At the r2SCAN level, Ba2CrWNi2As4 in C222, #21 ((2,2) superlattice) shows a net magnetic moment of 0.29 μB per atom.
At the optB88-vdW level, Hf2Ru2SiGe in P-6m2, #187 ((1,1) superlattice) shows a formation energy of -0.55 eV per atom.